DFT results

Formula, Case, Theory, Remark, Result
atomic O adlayer on the Si/Ti-terminated C54-TiSi2(131) surface (a < b < c), supercell area of 1.11 nm², RPBE//rev-vdW-DF2, "not checked against measurements; the surface itself rearranges; at best metastable in rev-vdW-DF2; may be far too high, as forms that rebuild the surface were set aside", mean energy of formation per adsorbate from O2(g) at 16.3 per nm² -3.33 eV
"aqueous conversion of [MoOCl(OH)2(H2O)2] (distorted octahedral, doublet) to [MoOCl(OH)2(H2O)] (square pyramidal, doublet)", H₂O(l) used to balance the equation, PBE0-D3(BJ)/SMD//B3LYP-D4 with no outer waters, not checked against measurements, change in standard Gibbs free energy at 25 °C -1.5 kJ mol⁻¹
the aqueous equilibrium [Ga(OH)2(H2O)4]⁺ ⇌ [Ga(OH)3(H2O)2] + H2O + H⁺, -, PBE0-D3(BJ)/SMD//B3LYP-D4 with no outer waters and a literature proton hydration energy, the same calculation in ωB97M-V/SMD missed its lab check; the method's mean absolute error on like measurements is 4.1 log units, −log K_a at 25 °C 1.4
Ru(acac) adsorbed on Ru(10-11), acac: acetylacetonate, r²SCAN+rVV10//rev-vdW-DF2, "the same calculation in rev-vdW-DF2 missed its lab check; close to its periodic image, so may depend on the cell's size", "formation energy relative to Ru(s), CH4(g), H2O(g) and H2(g) 4.44 eV"